Crystal, Space group, Case, Theory, Remark, Result
ilmenite-type ZnSnO3, R-3, +2.4% uniaxial strain along [0001], HISS, -, lowest optical phonon at the zone centre (negative if imaginary) 111.7 cm⁻¹
YSc2GaN4, #6, -, HSE06, -, volume 13.9 Å³ per atom
Hg4S2SeTe, #121, on the lattice of Cd4S2SeTe, mBJ, -, calculated band gap 0.21 eV
BaAg2VS4, I222, -, r2SCAN, -, lattice constant a 6.602 Å; lattice constant b 7.078 Å; lattice constant c 8.085 Å; density 4.679 g/cm³; mean distance to the nearest neighbour 2.420 Å; mean distance from Ag to its 5 nearest neighbours 2.714 Å
In3NAs2, #156, -, LDA, -, volume 23.1 Å³ per atom
NbAu4, I4/m, -0.8% uniaxial strain along [001], SCAN, -, density of states within about 0.2 eV of the Fermi level 0.833 states/eV per atom
Ti6AuAs2, #189, -, r2SCAN, -, density of states within about 0.2 eV of the Fermi level 0.646 states/eV per atom
Ba2LaRuO6, #2, at 16 GPa, PBEsol+SOC, not the ground state; doubtful: the gap is so narrow that the bands may be crossed or inverted, calculated band gap 0.04 eV
Ga2In2AsSb3, #160, -, r2SCAN, -, calculated band gap 0.00 eV
SrMgCu2Ag2, #164, -, PBEsol, -, volume 20.0 Å³ per atom
Ag2TiCl6, R-3, on the lattice of Ag2ZrCl6, r2SCAN, -, mean distance to the nearest neighbour 2.422 Å; mean distance from the Ti site to its 6 nearest neighbours 2.365 Å
WRuCoIr, #47, -, PET-OMat-S (machine-learned potential), without LO-TO splitting, highest zone-center phonon 212 cm⁻¹
TaTiN2, #150, -, r2SCAN, -, formation energy -1.50 eV per atom
TaTiW2, #44, -, PBEsol, -, bulk modulus 227 GPa
BeScAlSe4, #82, -, BEEF-vdW, -, volume 25.3 Å³ per atom
HgCd2STe2, Cm, -, PET-OMAD-S (machine-learned potential), without LO-TO splitting, highest zone-center phonon 256 cm⁻¹